Fe2InRe (No. 225) | DFT-PBEsol | formation energy per atom: 0.35 eV atom⁻¹
La2YMg (Pmmm) | r2SCAN+SOC | formation energy per atom: -0.01 eV atom⁻¹